Computed values

- a single Cu adatom on Ta(110) with Ru in a quarter of its top layer: RPBE (remark: the same calculation in r2SCAN+rVV10 missed its lab check on metal adatoms; the added element's arrangement is assumed) adsorption energy from the free atom (negative if bound) -3.086 eV
- reaction of Ni(tmeda)Cl2* with Al(CH3)2Cl* to form Ni(tmeda)Cl* and Al(CH3)2Cl2* on Al/Ni-terminated NiAl(110), tmeda: tetramethylethylenediamine: rev-vdW-DF2 (remark: this method puts whole depositions too far uphill) reaction energy (each species adsorbed separately) -0.91 eV
- bare W(110) surface, dichlorobis(cyclopentadienyl)hafnium adsorbed on a full inhibitor layer of butanethiol (bound by BuSH → C4H9* + S* + ½ H2; 2.7 per nm²), less one molecule per cell,, 1.48 nm² surface unit cell, gas-phase pressure of 10 Pa: transition-state theory on rev-vdW-DF2//r2SCAN+rVV10 (remark: not checked against measurements; the inhibitors move aside, over an unknown barrier; with estimated vibrations) log10 of the equilibrium fractional coverage by the intact molecule, ignoring reactions (250 °C) -6.1
- hydroxylated (-111) surface of monoclinic ZrO2 with 2.3 terminal OH/nm², 2.3 bridging OH/nm² and 2.3 H2O/nm², band of the O-H stretch of OH bonded to Zr (3 modes per cell), cell area 1.3 nm²: DFT (PBEsol) (remark: such values missed their lab check in r2SCAN+rVV10) harmonic wavenumber (intensity-weighted mean) 3687 cm-1
- Cu(100) with a terrace I coverage of 1.0 nm⁻², etch step *CuI + *I → CuI2(g) (the Cu is an adatom, and takes I from the terrace), 1.01 nm² surface cell: r2SCAN+rVV10 Bader charge of the reacting I atom at the transition state -0.36 e
- the reaction Al(acac)Cl* → AlCl* + acac* on Al-terminated RuAl(100), acac: acetylacetonate: harmonic transition-state theory on rev-vdW-DF2 (remark: this method missed its lab check on barriers) log10 of the forward rate constant in s⁻¹ (200 °C) -4.7, log10 of the forward rate constant in s⁻¹ (300 °C) -1.1, log10 of the forward rate constant in s⁻¹ (400 °C) 1.4, log10 of the backward rate constant in s⁻¹ (300 °C, per site at unit coverages) 11.9
- MnP-type NiSi(010) / about 5 Å of melt-quenched TiN / MnP-type NiSi(010) junction, mean of 3 small samples, listed from the bottom up, close-packed rows parallel: r2SCAN + Landauer transport (remark: this method missed its lab check on sharp joins of pure metals; a learned potential made the glass; the film has reacted with the leads) specific resistance 4.39 fΩ m²
- gas-phase reaction Al(C2H5)2(acac) → Al(C2H5)(acac) + C2H5, acac: acetylacetonate: PBE0-D3(BJ) (remark: not checked against measurements) reaction enthalpy at 298 K 296.6 kJ/mol, reaction entropy at 298 K and 1 bar 194 J/(mol K)
- Si(100)-(2×1), with one H on each dimer atom, band of the bend of SiH bonded to three Si (8 modes per cell) at the reacting site before the step Si-H* + RuCp2 → Si-Ru(C5H5)* + CpH, 1.2 nm² cell: r2SCAN+rVV10 harmonic wavenumber of the band's lowest mode 609 cm-1, harmonic wavenumber of the band's highest mode 626 cm-1
- the reaction CH3CCH* → CH3CC* + H* on Co(0001): RPBE//rev-vdW-DF2 activation barrier from the adsorbed reactant 0.99 eV, energy of the transition state relative to the gas-phase reactant -0.76 eV
- amorphous In-Ga-Zn-O (In:Ga:Zn = 1:3:6), In atom (neighbours O at 2.08, 2.12, 2.14, 2.14 and 2.20 Å; nearest metal Zn at 3.24 Å; 4.13 Å from the defect) at interstitial H (charge 0; as H on metal; nearest metals Zn at 1.7 Å, Zn at 1.7 Å, Ga at 2.5 Å, Zn at 2.9 Å and In at 3.4 Å): r2SCAN meta-GGA (remark: a learned potential made the glass; the structure isn't a minimum in HSE06; this method's Ga and In couplings were 30 to 70% too small in two measured radicals; the isotropic part lacks core polarization; this form is never the stable one in HSE06) isotropic ¹¹⁵In hyperfine coupling -16.3 MHz, principal ¹¹⁵In hyperfine value (smallest in size) -13.3 MHz, principal ¹¹⁵In hyperfine value (middle in size) -17.5 MHz, principal ¹¹⁵In hyperfine value (largest in size) -18.1 MHz
- a free-standing (001) film of 3 cation layers cut from θ (C2/m) Al2O3, indexed on a 11.8 × 2.9 × 5.6 Å cell, bare: LDA on r2SCAN+rVV10 geometries (remark: not checked against measurements) surface energy (mean of both faces) 2.17 J/m², energy relative to the bulk α (corundum, R-3c) phase 898.3 meV per cation, energy of the crystal that it was cut from relative to the bulk α (corundum, R-3c) phase 127.8 meV per cation, magnitude of the difference between its faces' vacuum levels 0.59 eV
- Mg_3/Gr, lowest-energy flat-lying configuration: r2SCAN+rVV10 shortest Mg-Mg distance within the cluster 3.02 Å, shortest distance to a surface C atom 2.79 Å, net Hirshfeld spin moment on the cluster 0.9 μB, adhesion energy against the free cluster frozen in this shape (positive if bound) 0.83 eV
- wurtzite AlN [P63mc], Ni on Al's site, net spin 3 μB at charge 0 and 2 μB at charge -1: HISS mass-weighted displacement ΔQ between the charge states (0/-1) 0.87 amu^½ Å, largest displacement of an atom between the charge states (0/-1) 0.12 Å
- monoclinic hafnium dioxide, manganese on the hafnium site (Mn_Hf), charge -2, spin 5/2, about C1 symmetry, nucleus: O with 2 Hf at 1.98 to 1.99 Å and 1 Mn at 2.24 Å, 2.24 Å from the atom with the most spin: HSE06 hybrid DFT (remark: the sign means little, as η is near 1) quadrupole coupling eQVzz/h of ¹⁷O 0.65 MHz, field-gradient asymmetry η 0.96
- Ru(0001)-(2×2) with 0.25 ML of O in hcp sites, surface Ru atom (bonded to H and 9 Ru; 1.2 Å below the adsorbate-free surface's top heavy atom; one of 2 alike) beside intact adsorbed HfCp(NMe2)3, θ = 0.99 nm⁻²: r2SCAN ΔSCF on r2SCAN+rVV10 geometries (remark: its lab check passed, but had no case like this) core-level Ru 3d5/2 binding energy (from the Fermi level, calibrated to one measured line) 279.57 eV, core-level Ru 3d5/2 binding-energy shift (relative to the substrate's own line) -0.43 eV, initial-state part of the Ru 3d5/2 shift (relative to the substrate's own line) -0.42 eV, final-state (screening) part of the Ru 3d5/2 shift (relative to the substrate's own line) -0.01 eV